At the GGA-PBEsol level, In3AlN4 in R3m shows a ΔE<sub>f</sub> of -0.27 eV per atom.
According to HSE06, SnGe<sub>5</sub>S<sub>2</sub>Te<sub>4</sub> in Cm, #8 has a ΔE<sub>f</sub> of -0.10 eV per atom.
According to r²SCAN, CdMg3STe3 in R3m has a ΔE<sub>f</sub> of -1.03 eV per atom.
At the r²SCAN level, NiTiGe in P-6m2, #187 shows a ΔE<sub>f</sub> of -0.60 eV per atom.
According to LDA, HfSn<sub>2</sub>SiO<sub>8</sub> in Imm2, #44 (remark: doubtful: it includes the strain energy of another functional's geometry) has a ΔE<sub>f</sub> of -2.64 eV per atom.
At the LDA level, ZnCdSi<sub>2</sub>Sb<sub>3</sub>P in P1, #1 shows a ΔE<sub>f</sub> of 0.01 eV per atom.
At the LDA level, K<sub>3</sub>Rb<sub>2</sub>CsTeS<sub>2</sub>Se<sub>3</sub> in P1, #1 (remark: doubtful: it includes the strain energy of another functional's geometry) shows a ΔE<sub>f</sub> of -0.93 eV per atom.
According to r²SCAN, MgAs<sub>2</sub>O<sub>4</sub> in C2/m, #12 has a ΔE<sub>f</sub> of -1.66 eV per atom.